With r2SCAN, we obtain for Pd6Ba2SiP in R-3m, #166 a N(EF) of 0.42 per eV per atom.

With r2SCAN, we obtain for Ga3Pd4Sr2 in Cmce, #64 a N(EF) of 0.40 per eV per atom.

With r2SCAN, we obtain for Sr2HoReO6 in Fm-3m a N(EF) of 0.34 per eV per atom.

With r2SCAN, we obtain for AlInAu6Sr2 in C2/m, #12 a N(EF) of 0.41 per eV per atom.

With r2SCAN, we obtain for InCuPdMg in F-43m, #216 a N(EF) of 0.29 per eV per atom.

Calculations on GaPd8Te2 in C2/m, #12 with r2SCAN yield a N(EF) of 0.37 per eV per atom.

With r2SCAN+rVV10, we obtain for Ba4TeAt4 in C2/m, #12 a N(EF) of 0.48 per eV per atom.

Calculations on Ni6BP2 in P-62m, #189 with r2SCAN yield a N(EF) of 0.22 per eV per atom.

With r2SCAN, we obtain for ordered YSn0.5Si0.5 in P2_1/m, #11 a N(EF) of 0.46 per eV per atom.

With r2SCAN, we obtain for Mg5CuAg4 in P4/mmm a N(EF) of 0.27 per eV per atom.

With r2SCAN, we obtain for Sn4Ir4Y3 in Immm, #71 a N(EF) of 0.52 per eV per atom.

Calculations on Cu3Co3Se8 in R-3m with r2SCAN yield a N(EF) of 0.48 per eV per atom.

With r2SCAN+rVV10, we obtain for La6As3SeS2 in C2/m a N(EF) of 0.38 per eV per atom.

With r2SCAN, we obtain for Sc9Te2 in Cmc2_1, #36 a N(EF) of 0.69 per eV per atom.

With r2SCAN, we obtain for SnAlPd4Mn2 in R-3m, #166 a N(EF) of 0.33 per eV per atom.

With r2SCAN, we obtain for Al7Pd4Mg3 in C2/m, #12 a N(EF) of 0.31 per eV per atom.

With r2SCAN, we obtain for Co2CaGeN in Cmcm, #63 a N(EF) of 0.32 per eV per atom.

With r2SCAN+rVV10, we obtain for BaSrPt in P3m1 a N(EF) of 0.38 per eV per atom.

Calculations on Zr6MgSb2 in P-62m, #189 with r2SCAN yield a N(EF) of 0.63 per eV per atom.

Calculations on Co4TmB4 in P4_2/nmc, #137 with r2SCAN yield a N(EF) of 0.34 per eV per atom.

With r2SCAN, we obtain for BeFe2W in Fm-3m, #225 a N(EF) of 0.34 per eV per atom.

Calculations on Zn4Ag3Sc2 in P-3m1, #164 with r2SCAN yield a N(EF) of 0.34 per eV per atom.

With r2SCAN, we obtain for Al2CoLa8 in C2/m, #12 a N(EF) of 0.92 per eV per atom.

Calculations on RhNbCa in P4/nmm, #129 with r2SCAN+rVV10 yield a N(EF) of 0.53 per eV per atom.